Calculations on TiNiSi in F-43m (compare: structure) with PBEsol against the same structure yield an energy in PBEsol above the lower structure in its try's report of 94 meV per atom. With PBEsol against the same structure, we obtain for CdCsTe$_{3}$Y in R3m, no. 160 (compare: structure) an energy in PBEsol above the lower structure in its try's report of 44 meV per atom. Calculations on YAuSn in P63mc (compare: structure) with PBEsol against the same structure yield an energy in PBEsol above the lower structure in its try's report of 23 meV per atom. Calculations on BaMg$_{2}$Sb$_{2}$ in I4/mmm, no. 139 (compare: structure) with PBEsol against the same structure yield an energy in PBEsol above the lower structure in its try's report of 29 meV per atom. Calculations on GdPd2Sn in Fm-3m (compare: structure) with PBEsol against the same structure yield an energy in PBEsol above the lower structure in its try's report of 29 meV per atom. Calculations on Sr(OH)$_{2}$·H$_{2}$O in Pm, no. 6 (compare: structure) with PBEsol against the same structure yield an energy in PBEsol above the lower structure in its try's report of 26 meV per atom. With PBEsol against the same structure, we obtain for AlKO$_{8}$Si$_{3}$ in P3, no. 143 (compare: structure) an energy in PBEsol above the lower structure in its try's report of 21 meV per atom.